r²SCAN+rVV10//rev-vdW-DF2 predicts that the reaction CH2CH* → CH2C* + H* on Rh(100) (remark: not checked against measurements) has an energy of reaction with all species adsorbed separately of -0.42 eV.